First-principles data

* theta-aluminum(III) oxide (C2/m), hafnium dopant on an aluminum site paired with a hafnium dopant on an aluminum site, charge +1, spin 1/2, on the Al site with 6 O at a mean 1.93 Å and the Al site with 6 O at a mean 1.93 Å, about Cs symmetry, nucleus: Al with 6 O at 1.84 to 2.01 Å, 3.01 Å from the atom with the most spin, mean of 2 alike: HSE06 ²⁷Al C_Q -1.82 MHz, asymmetry parameter η 0.62, net spin within the atom's Voronoi cell 0.002 electrons, PAW-sphere s spin population of the atom 0.001 electrons
* aluminium nitride, strontium dopant on an aluminum site, charge 0, spin 1/2, about Cs symmetry, nucleus: Al with 4 N at 1.86 to 1.93 Å, 1.93 Å from the atom with the most spin: HSE06 ²⁷Al C_Q 9.32 MHz, asymmetry parameter η 0.37, net spin within the atom's Voronoi cell 0.000 electrons, PAW-sphere s spin population of the atom -0.002 electrons, l = 1 component of the spin population in the atom's PAW sphere -0.005 electrons, d-projected spin magnetization within the atom's PAW sphere 0.003 electrons